Calculated properties

When Br2I4Rb2Zr (space group I4/mmm, no. 139) is calculated with r2SCAN+rVV10, the me* in the ab plane is 0.85 m₀.

When K3AsSe4 (space group Pnma) is calculated with r2SCAN+rVV10, the electron effective mass along b is 0.41 m₀, the me* along a is 1.2 m₀ and the me*[001] is 1.6 m₀.

We ran r²SCAN on Bi2GeO5 (space group C2/c, no. 15) and found that its electron effective mass along b is 0.62 m₀, its electron mass 4° off the ab-plane normal is 0.87 m₀ and its electron effective mass at 4° from the a axis is 0.98 m₀.

We ran r2SCAN+rVV10 on Tl2ZnSnBr6 (space group R-3) and found that its me* in the ab plane is 0.36 m₀ and its me*[001] is 0.39 m₀.

When FeSCl7 (space group P21/c) is calculated with r2SCAN+U+rVV10, the effective electron mass at 16° to the [10−1] direction is 7.4 m₀ and the electron effective mass along b is 18 m₀.

When Ag3KO2 (space group Ibam, no. 72) is calculated with r²SCAN, the me*[001] is 0.84 m₀, the electron effective mass along b is 1.2 m₀ and the me* along a is 1.7 m₀.

When Al2FeO6Sn (space group P1, no. 1) is calculated with r2SCAN+U, the electron mass 14° off the ab-plane normal is 0.43 m₀ and the electron effective mass perpendicular to that direction is 0.38 m₀.

We ran r2SCAN+U on InMgO4V (space group C2/m, no. 12) and found that its me* along a is 4.4 m₀ and its electron effective mass along b is 4.7 m₀.

When C4H6Cl2CuN2O2 (space group Pc) is calculated with r2SCAN+rVV10, the electron effective mass at 5° from the a axis is 24 m₀.

When C10H24Mn2O14 (space group P-1, no. 2) is calculated with r2SCAN+rVV10, the effective electron mass at 18° to the [10−1] direction is 3.8 m₀, the effective electron mass at 19° to the [101] direction is 5.8 m₀ and the electron effective mass m* along a direction tilted 8° from the reciprocal axis b* is 28 m₀.

When Cl10K4OTc2 (space group I4/mmm, no. 139) is calculated with r2SCAN+rVV10, the me* in the ab plane is 22 m₀.

When F3Sn (space group C2/c, no. 15) is calculated with r²SCAN, the electron effective mass perpendicular to the ab plane is 0.92 m₀, the me* along a is 0.98 m₀ and the electron effective mass along b is 0.98 m₀.